Simulation summary

[BLYP] HfZrTa2Ge2 (space group I4mm): average DOS within approximately ±0.2 eV of the Fermi level = 0.482 states/eV per atom
[vdW-DF-cx] PdCu (space group R-3m): average DOS within approximately ±0.2 eV of the Fermi level = 0.473 states/eV per atom, average Fermi velocity = 6.286 10⁵ m/s
[WC] ZrNbAl6 (space group Cmmm): average DOS within approximately ±0.2 eV of the Fermi level = 0.274 states/eV per atom
[PBEsol] Sc2TiGeN (space group P4/mmm): average DOS within approximately ±0.2 eV of the Fermi level = 0.834 states/eV per atom, G_VRH = 76.39 GPa, VRH-averaged elastic modulus E = 193.3 GPa, second-order elastic constant C11 = 248.3 GPa, second-order elastic constant C12 = 56.28 GPa, second-order elastic constant C13 = 81.24 GPa
[HSE12] Ti2AlSi (space group P4/mmm): average DOS within approximately ±0.2 eV of the Fermi level = 0.384 states/eV per atom, average Fermi velocity = 6.629 10⁵ m/s, G_VRH = 96.65 GPa, VRH-averaged elastic modulus E = 236.6 GPa, second-order elastic constant C11 = 224.4 GPa, second-order elastic constant C12 = 122.2 GPa
[PBEsol] ZrMo2SiC4 (space group P3m1): average DOS within approximately ±0.2 eV of the Fermi level = 0.336 states/eV per atom, G_VRH = 73.71 GPa, VRH-averaged elastic modulus E = 197.3 GPa, second-order elastic constant C11 = 348.9 GPa, second-order elastic constant C12 = 221.5 GPa, second-order elastic constant C13 = 104.1 GPa
[PBEsol] Si5C (space group P3m1), under biaxial strain of +1.6% in the (0001) plane: average DOS within approximately ±0.2 eV of the Fermi level = 0.120 states/eV per atom, strain-induced change in total energy = 4.684 meV per atom, average in-plane stress (σ_xx + σ_yy)/2 (tensile > 0) = 2.823 GPa
[LDA] LaIr5Al2 (space group I4/mmm), at the lattice parameters of LaPt5Al2: average DOS within approximately ±0.2 eV of the Fermi level = 0.757 states/eV per atom
[r2SCAN] TaNbC2 (space group P-6m2): average DOS within approximately ±0.2 eV of the Fermi level = 0.408 states/eV per atom, average Fermi velocity = 6.501 10⁵ m/s, ħω_p (directional average) = 6.364 eV, basal-plane Drude plasma energy ħω_p = 5.600 eV, Drude ħω_p (c-axis component) = 7.667 eV, orientation-averaged ρλ product = 9.005 10⁻¹⁶ Ω m²
[LDA] Sn3Ge2Si3 (space group P3m1), under 2 GPa: average DOS within approximately ±0.2 eV of the Fermi level = 0.186 states/eV per atom
[PBEsol] TiAl5 (space group Cm): average DOS within approximately ±0.2 eV of the Fermi level = 0.515 states/eV per atom, ħω_p (directional average) = 5.303 eV, orientation-averaged ρλ product = 11.41 10⁻¹⁶ Ω m²
[r2SCAN] CrFe4Co (space group F-43m): average DOS within approximately ±0.2 eV of the Fermi level = 0.928 states/eV per atom, spin polarisation near the Fermi level = 82.05 %, maximum atom-resolved spin moment = 2.952 Bohr magnetons
[AM05] PtCoO2 (space group R-3m): average DOS within approximately ±0.2 eV of the Fermi level = 0.199 states/eV per atom, average Fermi velocity = 5.591 10⁵ m/s
[r2SCAN] Cr3Si-type V3Ni: average DOS within approximately ±0.2 eV of the Fermi level = 1.373 states/eV per atom, G_VRH = 103.1 GPa, VRH-averaged elastic modulus E = 266.8 GPa, second-order elastic constant C11 = 404.2 GPa, second-order elastic constant C12 = 120.8 GPa, second-order elastic constant C44 = 83.19 GPa
[PBEsol] CdSb2 (space group I4122): average DOS within approximately ±0.2 eV of the Fermi level = 0.149 states/eV per atom, G_VRH = 14.42 GPa, VRH-averaged elastic modulus E = 38.14 GPa, second-order elastic constant C11 = 39.44 GPa, second-order elastic constant C12 = 31.43 GPa, second-order elastic constant C13 = 31.16 GPa
[r2SCAN+rVV10] CaAu3B (space group P4mm): average DOS within approximately ±0.2 eV of the Fermi level = 0.237 states/eV per atom
[SCAN+rVV10] C40 vanadium disilicide (space group P6422): average DOS within approximately ±0.2 eV of the Fermi level = 0.543 states/eV per atom
[LDA] CoBi (space group P63/mmc), at the lattice parameters of CoSb: average DOS within approximately ±0.2 eV of the Fermi level = 0.594 states/eV per atom, average Fermi velocity = 5.475 10⁵ m/s, maximum atom-resolved spin moment = 0.000 Bohr magnetons
[HISS] Mg3Y4Al (space group P4/mmm): average DOS within approximately ±0.2 eV of the Fermi level = 0.581 states/eV per atom
[PBEsol] gamma-magnesium silver antimonide: average DOS within approximately ±0.2 eV of the Fermi level = 0.163 states/eV per atom, average Fermi velocity = 7.203 10⁵ m/s, ħω_p (directional average) = 3.097 eV, orientation-averaged ρλ product = 37.93 10⁻¹⁶ Ω m²
[optB88-vdW] TiMoSi (space group Fmmm): average DOS within approximately ±0.2 eV of the Fermi level = 0.864 states/eV per atom
[LDA] HfCoNiSi3 (space group R3m): average DOS within approximately ±0.2 eV of the Fermi level = 0.351 states/eV per atom
[HSE06] Co3PtGeSi3 (space group R3): average DOS within approximately ±0.2 eV of the Fermi level = 0.330 states/eV per atom
[BEEF-vdW] Ga3AsSe3Te3 (space group R3m): average DOS within approximately ±0.2 eV of the Fermi level = 0.283 states/eV per atom
[vdW-DF3-opt1] Ta3ZrW2 (space group P4/mmm): average DOS within approximately ±0.2 eV of the Fermi level = 0.973 states/eV per atom
[r2SCAN+SOC] HfAg5 (space group P-62m): average DOS within approximately ±0.2 eV of the Fermi level = 0.606 states/eV per atom
[LDA] Sn4S5 (space group I4/m), under biaxial strain of -1.2% in the (110) plane: average DOS within approximately ±0.2 eV of the Fermi level = 0.412 states/eV per atom, strain-induced change in total energy = 2.203 meV per atom, average in-plane stress (σ_xx + σ_yy)/2 (tensile > 0) = -1.286 GPa
[optB88-vdW] Ti3Cu2 (space group I4/mmm), under 4 GPa: average DOS within approximately ±0.2 eV of the Fermi level = 1.047 states/eV per atom
[PBEsol] SnGe5C2 (space group R3m), under biaxial strain of -0.75% in the (0001) plane: average DOS within approximately ±0.2 eV of the Fermi level = 0.120 states/eV per atom, strain-induced change in total energy = 1.163 meV per atom, average in-plane stress (σ_xx + σ_yy)/2 (tensile > 0) = -1.350 GPa
[optPBE-vdW] Ti2ZrS4Se2 (space group P3m1): average DOS within approximately ±0.2 eV of the Fermi level = 0.198 states/eV per atom
[HSE06] YPtAuAg (space group I-4m2): average DOS within approximately ±0.2 eV of the Fermi level = 0.324 states/eV per atom, average Fermi velocity = 6.597 10⁵ m/s, G_VRH = 38.28 GPa, VRH-averaged elastic modulus E = 103.8 GPa, second-order elastic constant C11 = 146.1 GPa, second-order elastic constant C12 = 89.57 GPa
[LDA] ScPdSn (space group F-43m): average DOS within approximately ±0.2 eV of the Fermi level = 0.941 states/eV per atom, average Fermi velocity = 3.324 10⁵ m/s, G_VRH = 36.25 GPa, VRH-averaged elastic modulus E = 98.35 GPa, second-order elastic constant C11 = 168.1 GPa, second-order elastic constant C12 = 87.53 GPa